DFT results

Neutral antisite titanium on the lanthanum sublattice (Ti_La) in TiYLaO₅ (P1, #1) (pure-element reservoirs, 32-atom supercell) was studied in GGA-PBEsol, where its defect formation enthalpy ΔH_f equals 1.39 eV. Neutral antisite platinum on the iridium sublattice (Pt_Ir) (4-fold site) in Ga₄PtIr₃Sr₂ (P4̄m2, #115) (pure-element reservoirs, 30-atom supercell) was studied in r²SCAN, where its defect formation enthalpy ΔH_f equals -0.65 eV. the (3 1 1) Pt₃Ir surface (Pm3̄m, #221) (11.7 Å thick film) was studied in r²SCAN, where its specific surface energy equals 2.15 J/m^2. Within GGA-PBEsol, the (112̄0) ZnHg₂Se₃ surface (P3m1, #156) (4.2 Å thick film) is found to have a conduction band minimum below the vacuum level of 4.05 eV. A sheet of TlHCl2 (P21/m) (1 layer) was studied in GGA-PBEsol, where its calculated smallest valence-to-conduction band gap at the same k-point equals 3.381 eV. Within r2SCAN+rVV10, neutral antisite lithium on the manganese sublattice (Li_Mn) in MnLiSb (P4/nmm, #129) (pure-element reservoirs, 24-atom supercell) is found to have a defect formation enthalpy ΔH_f of -0.13 eV. Within GGA-PBEsol, a (010) film of Hf2Co2Zn (about 10 Å thick (on the ordered crystal's own axes)) is found to have an electronic density of states near the Fermi level (within about 0.2 eV) of 0.822 states/eV per atom. the (1 1 0) Al₂Ir₃Mo surface (P4/mmm, #123) (8.1 Å thick film) was studied in r2SCAN+SOC, where its electronic density of states near the Fermi level (within about 0.2 eV) equals 0.603 states/eV per atom. Within DFT-LDA, a 2D sheet of OsLi₂Cl₆ (R3̄, #148) (N = 2 layers) is found to have a work function of 6.43 eV. Ba₂H₂BrCl₃ (Pm, #6) was studied in PET-MAD-S 1.6 (machine-learned potential), where its Hill-averaged shear modulus G_H equals 6.40 GPa, its Young's modulus (Voigt–Reuss–Hill average) equals 17.99 GPa, its maximum phonon frequency at Γ (simulation cell) equals 4434 cm-1, its BaHBr₂–BaHCl₂ mixing energy (P2/m endmembers as reference) equals 7.406 meV/atom, its Poisson's ratio from the Hill-averaged bulk and shear moduli equals 0.404 and its longitudinal wave velocity of the polycrystalline aggregate equals 3.281 km/s. Within r2SCAN+SOC, the (001) surface of MoAl (Fd-3m) (6.2 Å film) is found to have an electronic density of states near the Fermi level (within about 0.2 eV) of 0.566 states/eV per atom. The neutral titanium vacancy (Vac_Ti) (site 2 of 2) in VTi₂Hf₃N₆ (P3m1, #156) (48 atoms/cell) was studied in HSE (remark: doubtful: the cells may differ in a second way, such as a distortion that only some of them made, so their differences needn't come from the stated change), where its electronic density of states near the Fermi level (within about 0.4 eV) equals 0.273 states/eV per atom. the (1 1 0) ZnCoY₂ surface (Fm3̄m, #225) (9.6 Å thick film) was studied in DFT-LDA, where its electronic density of states near the Fermi level (within about 0.2 eV) equals 0.973 states/eV per atom. Within r²SCAN, the neutral gallium vacancy (V_Ga) (site 6 of 6) in ordered Ga₀.₇₅Al₀.₂₅P (P3m1, #156) (48 atoms/cell) (remark: doubtful) is found to have a net magnetic moment of the simulation cell (spin only) of 0.983 μ_B. Within PBE0@PBE, a sheet of Ge2SSe (Pmc21) (4 layers) (remark: doubtful) is found to have a conduction band minimum below the vacuum level of 2.98 eV. Ga₃InTi₂Dy (Fmm2, #42) was studied in GGA-PBEsol, where its crystallographic density D_x equals 7.597 g cm⁻³, its nearest-neighbor distance averaged over all atoms equals 2.737 Å, its lattice parameter along the a axis equals 5.456 Å, its b equals 9.771 Å, its lattice parameter c equals 9.548 Å and its average distance from Ga to its 9 nearest neighbors equals 2.811 Å.